Relaxed structures from a DFT study of Ru(cod)(CO)3 adsorbed on Ru(0001) precovered with 7.5 NH per nm²

They can include metastable forms and reference structures, such as a clean host or a free molecule. Learned potentials proposed many of the starting structures, and made any amorphous part.

A slab (C11H24N12O3Ru101), relaxed in rev-vdW-DF2 with the first 50 atoms held:
151
Lattice="13.5531 0 0 -6.7765 11.7373 0 0 0 27.5" pbc="T T F"
Ru 0 1.565 6
Ru 2.711 1.565 6
Ru 5.421 1.565 6
Ru 8.132 1.565 6
Ru 10.842 1.565 6
Ru -1.355 3.912 6
Ru 1.355 3.912 6
Ru 4.066 3.912 6
Ru 6.777 3.912 6
Ru 9.487 3.912 6
Ru -2.711 6.26 6
Ru 0 6.26 6
Ru 2.711 6.26 6
Ru 5.421 6.26 6
Ru 8.132 6.26 6
Ru -4.066 8.607 6
Ru -1.355 8.607 6
Ru 1.355 8.607 6
Ru 4.066 8.607 6
Ru 6.776 8.607 6
Ru -5.421 10.955 6
Ru -2.711 10.955 6
Ru 0 10.955 6
Ru 2.711 10.955 6
Ru 5.421 10.955 6
Ru 1.355 0.782 8.138
Ru 4.066 0.782 8.138
Ru 6.777 0.782 8.138
Ru 9.487 0.782 8.138
Ru 12.198 0.782 8.138
Ru 0 3.13 8.138
Ru 2.711 3.13 8.138
Ru 5.421 3.13 8.138
Ru 8.132 3.13 8.138
Ru 10.843 3.13 8.138
Ru -1.355 5.477 8.138
Ru 1.355 5.477 8.138
Ru 4.066 5.477 8.138
Ru 6.777 5.477 8.138
Ru 9.487 5.477 8.138
Ru -2.711 7.825 8.138
Ru 0 7.825 8.138
Ru 2.711 7.825 8.138
Ru 5.421 7.825 8.138
Ru 8.132 7.825 8.138
Ru -4.066 10.172 8.138
Ru -1.355 10.172 8.138
Ru 1.355 10.172 8.138
Ru 4.066 10.172 8.138
Ru 6.777 10.172 8.138
Ru 10.843 1.589 10.227
Ru 1.349 3.922 10.241
Ru 4.057 3.915 10.23
Ru 6.781 3.909 10.242
Ru 9.514 3.93 10.229
Ru -2.723 6.272 10.219
Ru -4.071 8.604 10.243
Ru 4.078 8.59 10.249
Ru 6.763 8.578 10.24
Ru 0.009 10.937 10.22
Ru 2.706 10.948 10.237
Ru -2.702 10.951 10.233
Ru 0.001 1.554 10.262
Ru 2.715 1.573 10.26
Ru 5.427 1.562 10.277
Ru 8.129 1.573 10.273
Ru -1.368 3.901 10.287
Ru 0.023 6.248 10.283
Ru 2.731 6.244 10.255
Ru 5.397 6.267 10.282
Ru 8.152 6.266 10.317
Ru -1.38 8.624 10.311
Ru 1.362 8.61 10.262
Ru -5.409 10.94 10.285
Ru 5.429 10.952 10.276
Ru 9.53 0.751 12.32
Ru 6.787 5.472 12.34
Ru -0.016 7.88 12.343
Ru 1.361 10.216 12.326
Ru 4.003 10.181 12.324
Ru 8.062 3.114 12.413
Ru -1.296 5.445 12.425
Ru 4.081 5.433 12.387
Ru 9.499 5.466 12.44
Ru -2.696 7.812 12.432
Ru 8.118 7.832 12.444
Ru -4.02 10.207 12.444
Ru 6.782 10.237 12.438
Ru 12.202 0.748 12.465
Ru 1.259 0.775 12.518
Ru 4.039 0.814 12.482
Ru 6.85 0.816 12.497
Ru 2.739 3.067 12.487
Ru 5.427 3.072 12.492
Ru 10.832 3.071 12.479
Ru 0.075 3.227 12.5
Ru 2.652 7.857 12.451
Ru -1.331 10.196 12.468
Ru 1.349 5.545 12.595
Ru 5.374 7.785 12.602
N 10.802 1.451 13.689
N 1.363 2.351 13.742
N 9.412 3.898 13.654
N -2.637 6.246 13.652
N -4.055 8.611 13.65
N 6.787 8.659 13.68
N 0.115 10.914 13.689
N -2.699 10.997 13.705
N 4.079 2.36 13.767
N 6.828 2.371 13.769
N -0.05 4.738 13.789
N 6.705 11.694 13.783
C 1.383 7.106 13.91
C 3.907 8.674 13.95
C 5.398 6.053 14.008
O 6.445 5.553 14.492
O 3.959 9.823 14.469
H 10.786 1.405 14.715
H 9.372 3.882 14.681
H -2.625 6.224 14.679
Ru 3.713 6.785 14.749
H -4.049 8.611 14.678
H 6.828 8.687 14.707
H 0.132 10.871 14.714
H -2.678 10.989 14.733
H 1.367 2.369 14.77
H 4.06 2.356 14.794
H 6.835 2.444 14.793
H -0.118 4.774 14.814
O 0.618 7.527 14.775
H 6.674 11.675 14.809
H 2.172 4.552 15.259
H 4.524 4.3 15.479
C 2.666 5.209 15.982
C 4.056 5.047 16.123
H 5.153 8.648 16.17
H 2.79 8.829 16.275
C 4.619 7.749 16.497
H 0.799 6.027 16.599
C 3.21 7.876 16.609
H 6.449 6.715 16.831
C 1.781 5.811 17.045
C 5.46 6.792 17.311
C 4.838 5.388 17.381
H 5.637 4.641 17.514
C 2.356 7.122 17.616
H 1.608 5.073 17.854
H 1.522 7.771 17.925
H 4.183 5.295 18.261
H 5.633 7.199 18.327
H 2.941 6.925 18.529

A slab (C11H24N12O3Ru101), relaxed in rev-vdW-DF2 with the first 50 atoms held:
151
Lattice="13.5531 0 0 -6.7765 11.7373 0 0 0 27.5" pbc="T T F"
Ru 0 1.565 6
Ru 2.711 1.565 6
Ru 5.421 1.565 6
Ru 8.132 1.565 6
Ru 10.842 1.565 6
Ru -1.355 3.912 6
Ru 1.355 3.912 6
Ru 4.066 3.912 6
Ru 6.777 3.912 6
Ru 9.487 3.912 6
Ru -2.711 6.26 6
Ru 0 6.26 6
Ru 2.711 6.26 6
Ru 5.421 6.26 6
Ru 8.132 6.26 6
Ru -4.066 8.607 6
Ru -1.355 8.607 6
Ru 1.355 8.607 6
Ru 4.066 8.607 6
Ru 6.776 8.607 6
Ru -5.421 10.955 6
Ru -2.711 10.955 6
Ru 0 10.955 6
Ru 2.711 10.955 6
Ru 5.421 10.955 6
Ru 1.355 0.782 8.138
Ru 4.066 0.782 8.138
Ru 6.777 0.782 8.138
Ru 9.487 0.782 8.138
Ru 12.198 0.782 8.138
Ru 0 3.13 8.138
Ru 2.711 3.13 8.138
Ru 5.421 3.13 8.138
Ru 8.132 3.13 8.138
Ru 10.843 3.13 8.138
Ru -1.355 5.477 8.138
Ru 1.355 5.477 8.138
Ru 4.066 5.477 8.138
Ru 6.777 5.477 8.138
Ru 9.487 5.477 8.138
Ru -2.711 7.825 8.138
Ru 0 7.825 8.138
Ru 2.711 7.825 8.138
Ru 5.421 7.825 8.138
Ru 8.132 7.825 8.138
Ru -4.066 10.172 8.138
Ru -1.355 10.172 8.138
Ru 1.355 10.172 8.138
Ru 4.066 10.172 8.138
Ru 6.777 10.172 8.138
Ru 0.012 1.544 10.242
Ru 1.364 3.921 10.246
Ru 4.061 3.914 10.233
Ru -2.731 6.247 10.218
Ru 2.734 6.26 10.242
Ru -5.431 10.973 10.247
Ru 0.023 10.964 10.236
Ru 2.69 1.55 10.27
Ru 5.439 1.553 10.263
Ru 8.125 1.559 10.266
Ru 10.854 1.562 10.25
Ru -1.363 3.919 10.306
Ru 6.792 3.894 10.264
Ru 9.495 3.921 10.255
Ru 0.011 6.243 10.285
Ru 8.148 6.247 10.277
Ru 5.405 6.276 10.274
Ru -4.066 8.606 10.278
Ru -1.372 8.606 10.283
Ru 1.362 8.611 10.261
Ru 4.08 8.589 10.255
Ru 6.761 8.599 10.259
Ru 5.441 10.949 10.313
Ru -2.705 10.966 10.298
Ru 2.718 10.951 10.262
Ru 5.423 3.151 12.344
Ru 6.791 5.436 12.328
Ru 0.023 7.849 12.344
Ru 1.353 10.166 12.335
Ru 9.505 0.741 12.438
Ru 12.188 0.784 12.437
Ru 2.743 3.181 12.362
Ru 8.112 3.164 12.449
Ru 4.08 5.394 12.38
Ru 8.092 7.799 12.358
Ru -2.731 7.892 12.439
Ru 2.658 7.873 12.436
Ru 4.039 10.195 12.35
Ru 6.758 0.748 12.546
Ru 1.356 0.781 12.535
Ru 4.059 0.83 12.47
Ru 10.83 3.125 12.488
Ru 0.006 3.231 12.457
Ru -1.303 5.459 12.454
Ru 9.484 5.534 12.452
Ru -3.998 10.134 12.48
Ru -1.399 10.11 12.464
Ru 6.785 10.143 12.481
Ru 1.353 5.484 12.568
Ru 5.377 7.791 12.632
N -2.666 6.328 13.65
N 10.845 1.496 13.691
N -0.043 1.635 13.654
N 8.155 1.568 13.657
N 2.726 1.689 13.68
N 5.399 1.665 13.691
N 9.437 3.993 13.681
N 6.85 8.551 13.725
N 0.036 10.79 13.683
N -5.386 10.902 13.699
N -0.036 4.698 13.797
N -2.696 9.373 13.797
C 1.438 7.051 13.917
C 5.347 6.026 13.979
C 3.903 8.672 13.971
O 6.383 5.523 14.48
O 3.937 9.806 14.511
O 0.556 7.531 14.648
H 10.827 1.452 14.717
H -0.074 1.635 14.682
H 8.18 1.577 14.684
H 2.734 1.677 14.707
H 5.379 1.664 14.719
H 9.413 3.998 14.708
H -2.651 6.336 14.677
Ru 3.632 6.772 14.721
H 0.042 10.759 14.71
H -5.396 10.889 14.727
H -0.094 4.735 14.822
H 6.88 8.568 14.752
H -2.674 9.345 14.823
H 2.068 4.53 15.198
H 4.39 4.223 15.387
C 2.572 5.171 15.929
C 3.957 4.979 16.051
H 5.098 8.576 16.186
H 2.734 8.793 16.299
H 0.72 6.021 16.545
C 4.549 7.677 16.489
C 3.14 7.823 16.603
H 6.369 6.628 16.813
C 1.692 5.771 16.997
C 4.758 5.283 17.306
C 5.376 6.691 17.283
H 5.562 4.536 17.399
C 2.29 7.054 17.601
H 1.491 5.018 17.786
H 1.472 7.704 17.947
H 4.114 5.153 18.191
H 5.538 7.068 18.313
H 2.889 6.819 18.496

A slab (C11H24N12O3Ru101), relaxed in rev-vdW-DF2 with the first 50 atoms held:
151
Lattice="13.5531 0 0 -6.7765 11.7373 0 0 0 27.5" pbc="T T F"
Ru 0 1.565 6
Ru 2.711 1.565 6
Ru 5.421 1.565 6
Ru 8.132 1.565 6
Ru 10.842 1.565 6
Ru -1.355 3.912 6
Ru 1.355 3.912 6
Ru 4.066 3.912 6
Ru 6.777 3.912 6
Ru 9.487 3.912 6
Ru -2.711 6.26 6
Ru 0 6.26 6
Ru 2.711 6.26 6
Ru 5.421 6.26 6
Ru 8.132 6.26 6
Ru -4.066 8.607 6
Ru -1.355 8.607 6
Ru 1.355 8.607 6
Ru 4.066 8.607 6
Ru 6.776 8.607 6
Ru -5.421 10.955 6
Ru -2.711 10.955 6
Ru 0 10.955 6
Ru 2.711 10.955 6
Ru 5.421 10.955 6
Ru 1.355 0.782 8.138
Ru 4.066 0.782 8.138
Ru 6.777 0.782 8.138
Ru 9.487 0.782 8.138
Ru 12.198 0.782 8.138
Ru 0 3.13 8.138
Ru 2.711 3.13 8.138
Ru 5.421 3.13 8.138
Ru 8.132 3.13 8.138
Ru 10.843 3.13 8.138
Ru -1.355 5.477 8.138
Ru 1.355 5.477 8.138
Ru 4.066 5.477 8.138
Ru 6.777 5.477 8.138
Ru 9.487 5.477 8.138
Ru -2.711 7.825 8.138
Ru 0 7.825 8.138
Ru 2.711 7.825 8.138
Ru 5.421 7.825 8.138
Ru 8.132 7.825 8.138
Ru -4.066 10.172 8.138
Ru -1.355 10.172 8.138
Ru 1.355 10.172 8.138
Ru 4.066 10.172 8.138
Ru 6.777 10.172 8.138
Ru 0.013 1.544 10.239
Ru 5.438 1.556 10.245
Ru 10.863 1.56 10.236
Ru 1.363 3.92 10.247
Ru 4.063 3.917 10.228
Ru -2.73 6.246 10.23
Ru 2.719 6.269 10.232
Ru 2.712 10.938 10.235
Ru -5.426 10.975 10.244
Ru 0.027 10.96 10.218
Ru 2.698 1.554 10.27
Ru 8.118 1.552 10.272
Ru -1.362 3.904 10.3
Ru 6.793 3.921 10.254
Ru 9.492 3.925 10.264
Ru 0.014 6.238 10.281
Ru 5.42 6.274 10.295
Ru 8.146 6.254 10.286
Ru -4.069 8.604 10.301
Ru -1.374 8.611 10.28
Ru 1.354 8.618 10.263
Ru 4.077 8.58 10.26
Ru 6.757 8.599 10.271
Ru -2.698 10.975 10.307
Ru 5.444 10.957 10.306
Ru 9.495 0.748 12.317
Ru 5.455 3.13 12.319
Ru 8.123 3.107 12.346
Ru 0.016 7.845 12.338
Ru 1.357 10.2 12.33
Ru 4.036 10.2 12.327
Ru 12.179 0.782 12.44
Ru 2.747 3.171 12.365
Ru 4.053 5.389 12.37
Ru -1.292 5.451 12.437
Ru 2.646 7.879 12.427
Ru 8.093 7.86 12.443
Ru 1.367 0.79 12.543
Ru 4.083 0.842 12.485
Ru 6.813 0.79 12.467
Ru 10.803 3.081 12.487
Ru 0.011 3.214 12.459
Ru 6.732 5.402 12.473
Ru 9.545 5.467 12.525
Ru -2.698 7.906 12.457
Ru -3.985 10.141 12.49
Ru -1.384 10.138 12.468
Ru 6.78 10.173 12.463
Ru 1.351 5.486 12.575
Ru 5.326 7.797 12.648
N 8.128 6.289 13.597
N 10.76 1.438 13.682
N -0.053 1.627 13.665
N 2.748 1.69 13.697
N 5.505 1.67 13.683
N 9.409 3.836 13.695
N -2.583 6.327 13.665
N 6.755 8.642 13.73
N -5.382 10.908 13.696
N 0.068 10.893 13.664
N -0.045 4.686 13.788
N -2.669 9.391 13.807
C 1.401 7.054 13.944
C 3.902 8.657 13.947
C 5.07 5.797 14.083
O 3.944 9.794 14.488
O 6.026 5.192 14.61
H 7.991 6.231 14.615
O 0.443 7.562 14.569
H 10.755 1.419 14.708
H -0.083 1.636 14.693
H 2.746 1.686 14.725
H 5.49 1.688 14.709
H 9.405 3.838 14.722
H -2.551 6.33 14.693
H -5.41 10.896 14.724
H 0.071 10.876 14.69
H -0.143 4.727 14.809
Ru 3.451 6.78 14.756
H 6.794 8.685 14.757
H -2.642 9.371 14.833
H 1.784 4.641 15.326
H 4.055 4.21 15.591
C 2.296 5.296 16.034
C 3.662 5.031 16.197
H 4.985 8.566 16.175
H 2.64 8.914 16.218
C 4.384 7.71 16.502
H 0.473 6.254 16.564
C 2.981 7.938 16.575
H 6.141 6.585 16.906
C 1.423 5.988 17.05
C 4.456 5.358 17.45
C 5.146 6.726 17.359
H 5.214 4.575 17.601
C 2.07 7.272 17.595
H 1.176 5.285 17.871
H 1.279 7.981 17.881
H 3.788 5.315 18.325
H 5.321 7.151 18.369
H 2.637 7.061 18.516

A slab (C11H24N12O3Ru101), relaxed in rev-vdW-DF2 with the first 50 atoms held:
151
Lattice="13.5531 0 0 -6.7765 11.7373 0 0 0 27.5" pbc="T T F"
Ru 0 1.565 6
Ru 2.711 1.565 6
Ru 5.421 1.565 6
Ru 8.132 1.565 6
Ru 10.842 1.565 6
Ru -1.355 3.912 6
Ru 1.355 3.912 6
Ru 4.066 3.912 6
Ru 6.777 3.912 6
Ru 9.487 3.912 6
Ru -2.711 6.26 6
Ru 0 6.26 6
Ru 2.711 6.26 6
Ru 5.421 6.26 6
Ru 8.132 6.26 6
Ru -4.066 8.607 6
Ru -1.355 8.607 6
Ru 1.355 8.607 6
Ru 4.066 8.607 6
Ru 6.776 8.607 6
Ru -5.421 10.955 6
Ru -2.711 10.955 6
Ru 0 10.955 6
Ru 2.711 10.955 6
Ru 5.421 10.955 6
Ru 1.355 0.782 8.138
Ru 4.066 0.782 8.138
Ru 6.777 0.782 8.138
Ru 9.487 0.782 8.138
Ru 12.198 0.782 8.138
Ru 0 3.13 8.138
Ru 2.711 3.13 8.138
Ru 5.421 3.13 8.138
Ru 8.132 3.13 8.138
Ru 10.843 3.13 8.138
Ru -1.355 5.477 8.138
Ru 1.355 5.477 8.138
Ru 4.066 5.477 8.138
Ru 6.777 5.477 8.138
Ru 9.487 5.477 8.138
Ru -2.711 7.825 8.138
Ru 0 7.825 8.138
Ru 2.711 7.825 8.138
Ru 5.421 7.825 8.138
Ru 8.132 7.825 8.138
Ru -4.066 10.172 8.138
Ru -1.355 10.172 8.138
Ru 1.355 10.172 8.138
Ru 4.066 10.172 8.138
Ru 6.777 10.172 8.138
Ru 5.407 1.578 10.221
Ru 10.872 1.557 10.231
Ru 1.355 3.915 10.237
Ru 8.115 6.246 10.226
Ru 5.435 6.254 10.242
Ru -1.337 8.612 10.249
Ru 1.36 8.591 10.225
Ru 4.057 8.607 10.246
Ru -2.689 10.98 10.241
Ru 5.403 10.969 10.243
Ru -0.025 1.547 10.289
Ru 2.727 1.552 10.284
Ru 8.14 1.558 10.288
Ru -1.351 3.9 10.262
Ru 4.071 3.917 10.251
Ru 6.772 3.934 10.287
Ru 9.498 3.907 10.297
Ru -2.732 6.252 10.251
Ru 0.016 6.275 10.277
Ru 2.714 6.257 10.266
Ru -4.069 8.604 10.285
Ru 6.782 8.603 10.293
Ru -5.423 10.949 10.283
Ru -0.012 10.944 10.323
Ru 2.715 10.962 10.296
Ru 1.359 0.821 12.331
Ru 8.088 3.173 12.338
Ru -1.412 5.452 12.341
Ru -2.645 7.819 12.343
Ru 0.052 3.125 12.375
Ru 5.416 3.121 12.351
Ru 2.707 3.153 12.364
Ru 1.37 5.463 12.384
Ru 4.084 5.482 12.363
Ru 2.711 7.841 12.359
Ru 5.352 7.815 12.371
Ru 4.131 10.123 12.373
Ru 4.057 0.814 12.473
Ru 6.85 0.776 12.485
Ru 9.422 0.776 12.469
Ru 12.22 0.815 12.496
Ru 10.866 3.201 12.463
Ru 6.769 5.45 12.497
Ru 9.555 5.453 12.461
Ru 0.008 7.81 12.477
Ru 8.16 7.889 12.465
Ru -1.398 10.145 12.485
Ru 6.831 10.13 12.477
Ru -4.132 10.158 12.468
Ru 1.387 10.24 12.488
N 5.46 1.643 13.678
N 10.803 1.622 13.674
N 1.373 3.901 13.68
N 5.346 6.291 13.677
N 8.189 6.268 13.666
N -1.394 8.525 13.715
N 1.438 8.592 13.67
N 5.432 10.905 13.675
N -2.785 10.981 13.691
N 8.144 0.009 13.816
N -2.639 4.746 13.783
N -5.414 9.386 13.802
H 5.447 1.611 14.704
H 10.789 1.621 14.701
H 1.376 3.894 14.705
H 8.202 6.319 14.691
H 5.341 6.355 14.707
H -1.392 8.545 14.742
H 1.441 8.605 14.695
H 5.4 10.892 14.701
H -2.785 10.966 14.719
H 8.156 0.013 14.842
H -2.649 4.744 14.808
H -5.409 9.372 14.827
H 3.939 3.718 15.011
H 6.159 4.241 15.342
H 3.113 5.835 15.515
C 4.151 3.957 16.069
O 3.489 9.047 16.075
C 5.667 3.928 16.279
C 3.524 5.307 16.385
H 6.032 2.895 16.47
C 4.058 8.171 16.573
H 3.65 3.179 16.67
O 7.638 7.899 16.681
C 6.599 7.457 16.96
H 7.208 5.07 17.35
C 6.145 4.811 17.404
Ru 4.917 6.761 17.502
C 2.968 5.616 17.646
H 2.147 6.341 17.661
H 4.446 3.067 18.612
H 2.229 3.887 18.704
C 5.557 4.898 18.677
C 2.991 4.679 18.836
C 4.369 4.046 19.109
C 4.63 7.473 19.274
H 6.211 5.239 19.484
H 2.681 5.252 19.723
H 4.461 3.847 20.187
O 4.466 7.914 20.329

A slab (C11H24N12O3Ru101), relaxed in rev-vdW-DF2 with the first 50 atoms held:
151
Lattice="13.5531 0 0 -6.7765 11.7373 0 0 0 27.5" pbc="T T F"
Ru 0 1.565 6
Ru 2.711 1.565 6
Ru 5.421 1.565 6
Ru 8.132 1.565 6
Ru 10.842 1.565 6
Ru -1.355 3.912 6
Ru 1.355 3.912 6
Ru 4.066 3.912 6
Ru 6.777 3.912 6
Ru 9.487 3.912 6
Ru -2.711 6.26 6
Ru 0 6.26 6
Ru 2.711 6.26 6
Ru 5.421 6.26 6
Ru 8.132 6.26 6
Ru -4.066 8.607 6
Ru -1.355 8.607 6
Ru 1.355 8.607 6
Ru 4.066 8.607 6
Ru 6.776 8.607 6
Ru -5.421 10.955 6
Ru -2.711 10.955 6
Ru 0 10.955 6
Ru 2.711 10.955 6
Ru 5.421 10.955 6
Ru 1.355 0.782 8.138
Ru 4.066 0.782 8.138
Ru 6.777 0.782 8.138
Ru 9.487 0.782 8.138
Ru 12.198 0.782 8.138
Ru 0 3.13 8.138
Ru 2.711 3.13 8.138
Ru 5.421 3.13 8.138
Ru 8.132 3.13 8.138
Ru 10.843 3.13 8.138
Ru -1.355 5.477 8.138
Ru 1.355 5.477 8.138
Ru 4.066 5.477 8.138
Ru 6.777 5.477 8.138
Ru 9.487 5.477 8.138
Ru -2.711 7.825 8.138
Ru 0 7.825 8.138
Ru 2.711 7.825 8.138
Ru 5.421 7.825 8.138
Ru 8.132 7.825 8.138
Ru -4.066 10.172 8.138
Ru -1.355 10.172 8.138
Ru 1.355 10.172 8.138
Ru 4.066 10.172 8.138
Ru 6.777 10.172 8.138
Ru 10.842 1.544 10.249
Ru 8.14 1.556 10.246
Ru 4.054 3.902 10.246
Ru 6.776 3.937 10.25
Ru 0.009 6.286 10.221
Ru 8.105 6.272 10.246
Ru 1.338 8.609 10.231
Ru 6.812 8.618 10.248
Ru 5.439 10.95 10.242
Ru -0.01 1.558 10.263
Ru 2.708 1.562 10.265
Ru 5.409 1.56 10.26
Ru -1.354 3.923 10.267
Ru 1.382 3.923 10.272
Ru 9.493 3.908 10.266
Ru 2.708 6.247 10.289
Ru -2.706 6.256 10.26
Ru 5.425 6.253 10.259
Ru -4.067 8.598 10.26
Ru -1.332 8.591 10.286
Ru 4.072 8.622 10.308
Ru -5.423 10.945 10.291
Ru -2.72 10.96 10.255
Ru 0.017 10.951 10.277
Ru 2.71 10.959 10.271
Ru 6.778 0.797 12.342
Ru 0 3.092 12.33
Ru 8.071 3.122 12.337
Ru 5.458 3.169 12.335
Ru 1.351 0.796 12.374
Ru 12.237 0.799 12.433
Ru 10.872 3.206 12.43
Ru 6.806 5.423 12.364
Ru -1.41 5.457 12.425
Ru -2.684 7.846 12.351
Ru 5.362 7.777 12.45
Ru -1.298 10.166 12.352
Ru 4.118 0.804 12.454
Ru 1.397 5.415 12.462
Ru 9.535 5.409 12.459
Ru 4.041 5.522 12.536
Ru -0.033 7.784 12.456
Ru 2.778 7.821 12.485
Ru -4.048 10.182 12.496
Ru 1.332 10.162 12.455
Ru 4.066 10.197 12.473
Ru 6.781 10.176 12.451
Ru 9.445 0.824 12.584
Ru 8.17 7.808 12.56
Ru 2.698 3.072 12.687
N 7.958 1.674 13.701
N 10.937 1.677 13.672
N 8.116 6.105 13.683
N -0.027 6.172 13.652
N -3.919 8.592 13.711
N 1.319 8.584 13.661
N 6.723 8.598 13.669
N 2.667 10.915 13.714
N 5.473 10.99 13.683
N -2.687 4.696 13.773
N 2.693 4.73 13.796
N 4.097 7.078 13.806
C -2.719 11.032 13.819
C 4.225 2.26 14.022
C 1.212 2.307 14.078
O 0.231 2.948 14.52
O 5.176 2.897 14.528
O -1.935 10.548 14.649
H 7.889 1.693 14.726
H 10.985 1.721 14.698
H -0.033 6.138 14.679
H 8.133 6.097 14.71
H -3.845 8.611 14.736
H 1.31 8.595 14.688
H 6.687 8.624 14.697
H 2.632 10.888 14.741
H 5.447 10.985 14.711
Ru 2.657 1.167 14.764
H -2.659 4.67 14.799
H 2.682 4.779 14.823
H 4.116 7.068 14.833
H -5.273 10.432 15.16
H 0.1 0.593 15.441
C -4.964 11.159 15.919
C 0.974 0.539 16.095
H 4.873 1.326 16.325
H 3.541 3.292 16.274
H -3.313 9.946 16.5
C 3.833 1.206 16.642
C 3.023 2.37 16.562
H 1.208 3.423 16.917
C -4.008 10.656 16.972
C 0.857 1.343 17.38
C 1.764 2.586 17.37
H -0.19 1.659 17.504
C 3.593 0.056 17.606
H -4.561 10.09 17.749
H -2.21 11.393 17.926
H 1.087 0.698 18.242
H 2.017 2.899 18.403
H 3.103 0.429 18.52
